Al<sub>7</sub>BN<sub>8</sub> (No. 8), Fe interstitial (Fe<sub>i</sub>), alloy with ordered site occupancies / r²SCAN (remark: a lower state may be missing) / Fe site-projected magnetic moment inside the PAW augmentation sphere, defect charge +2: 3.21 μ_B / Fe site-projected magnetic moment inside the PAW augmentation sphere, defect charge +1: 2.65 μ_B / Fe site-projected magnetic moment inside the PAW augmentation sphere, defect charge 0: 2.10 μ_B / Fe site-projected magnetic moment inside the PAW augmentation sphere, defect charge -2: 2.10 μ_B
HfZrO4 (P21), interstitial Fe, an ordered alloy / r²SCAN (remark: a lower state may be missing) / Fe site-projected magnetic moment inside the PAW augmentation sphere, defect charge +5: 2.32 μ_B / Fe site-projected magnetic moment inside the PAW augmentation sphere, defect charge +4: 1.75 μ_B / Fe site-projected magnetic moment inside the PAW augmentation sphere, defect charge +3: 0.95 μ_B / Fe site-projected magnetic moment inside the PAW augmentation sphere, defect charge +1: 2.78 μ_B / Fe site-projected magnetic moment inside the PAW augmentation sphere, defect charge -1: 1.58 μ_B